First-principles data

At the DFT (PBEsol) level, B substituting for Cu (site 1 of 2) in famatinite-type Cu3AsSe4 (1 in 12) shows a density of states within about 0.4 eV of the Fermi level of 0.415 states/eV per atom.
According to OFR2, Zr$_{3}$Se$_{2}$ in Fmmm has a density of states within about 0.4 eV of the Fermi level of 0.488 states/eV per atom.
According to r2SCAN meta-GGA, LaPtBN in P4/nmm has a formation energy of -1.25 eV per atom.
According to DFT (PBEsol), W$_{8}$Mo in I4/mmm has a volume of 15.7 Å³ per atom.
At the r2SCAN+D3(BJ) level, $\mathrm{Al_{Ga}}^{0}$ in SrGa$_{2}$Al$_{6}$ in P4/mmm (36-atom cell, from the pure elements) (remark: doubtful: it includes the strain energy of another functional's geometry) shows a formation energy of 0.52 eV.
At the PET-OMat-S (machine-learned potential) level, Hf$_{5}$Fe$_{4}$Pd(101) surface in P4/mmm (9.1 Å film) shows a surface energy of 2.27 J/m².
According to DFT (PBEsol), TaTi$_{4}$C$_{5}$ in I4/m has a formation energy of -0.93 eV per atom.
According to DFT (PBEsol), V$_{8}$Cr in I4/mmm has a bulk modulus of 205 GPa.
According to BLYP, RuIr$_{2}$NiAl$_{4}$(110) surface in P4mm (8.4 Å film) has a work function of 4.32 eV.
According to DFT (PBEsol), RuIr2Co in I4/mmm has a bulk modulus of 332 GPa.
According to MACE-MPA-0 (machine-learned potential), $\mathrm{Sn_{Al}}$ in hcp aluminium in P6$_{3}$/mmc (1 in 48) has a substitution energy of 0.73 eV.
According to HSE06 hybrid DFT, Ti$_{5}$Mo$_{3}$ in Pmm2 has a density of states within about 0.4 eV of the Fermi level of 0.947 states/eV per atom.
According to MACE-MPA-0+D3(BJ) (machine-learned potential), P substituting for S (site 6 of 10) in ZrTi2Sn2S10 in P3m1 (1 in 30) has a substitution energy of 1.81 eV.
At the r2SCAN meta-GGA level, $\mathrm{Zr_{Sc}}$ in Sc$_{2}$Fe$_{3}$Al in P6$_{3}$/mmc (1 in 12) shows a lattice constant a of 5.076 Å, a lattice constant c of 8.231 Å, a mean distance from the doped site to its 16 nearest neighbours of 2.997 Å and a change in volume per atom of -0.011 %.
According to r2SCAN+rVV10, TiWRu3Co3 in P4mm has a density of states within about 0.4 eV of the Fermi level of 1.029 states/eV per atom.
At the HSE06@PBE level, MgHf$_{2}$O$_{5}$ in Cmcm shows a calculated band gap of 6.55 eV.